| formula | method | Ti-C distance to the leaving ligand in the reactant [Å] | total Wiberg-Mayer bond order to the leaving ligand | relaxed force constant of the bond that breaks [N/m] | Bader charge on the leaving ligand in the reactant [e] | electronic dissociation energy to unrelaxed fragments [kJ/mol] |
|---|---|---|---|---|---|---|
| gas-phase reaction Ti(iPr)(OMe)3 → Ti(OMe)3 + iPr | PBE0-D3(BJ) | 2.085 | 0.82 | 187 | -0.42 | 259 |